Calculated properties

Formula; Symmetry; System; Functional; Remark; Result
Ta3Mo3Ga2C4 (tantalum molybdenum gallium carbide); P3m1, No. 156; -; DFT-PBEsol; -; density of states within about 0.4 eV of the Fermi level 0.430 states/eV per atom
PdNiSi2; Pmn21; -1.2% biaxial strain in the (010) plane; PET-OMAD-S (machine-learned potential); -; "energy relative to the unstrained cell 2.437 meV/atom; mean in-plane stress, positive in tension -2.501 GPa"
BaSrTi2O6; Pmm2; -; vdW-DF-C09; doubtful: it includes the strain energy of another functional's geometry; energy relative to the Imm2 order -3.083 meV/atom
ScBi2AlO6 (scandium bismuth aluminum oxide); R3, No. 146; -; DFT-PBEsol; doubtful: it includes the strain energy of another functional's geometry; formation energy -2.3 eV per atom